Computed values

According to vdW-DF-C09, TaNb2B2 (P4/mbm) (+3% biaxial strain in the (001) plane) has a calculated band gap of 0.00 eV.

At the GFN1-xTB (tight binding) level, tetragonal Cu5FBr4 (I4/mmm, #139) shows a shear modulus (Hill average) of 7.59 GPa, a Young's modulus (Hill average) of 21.86 GPa, an elastic constant C11 of 78.26 GPa, an elastic constant C12 of 50.18 GPa and an elastic constant C13 of 47.89 GPa.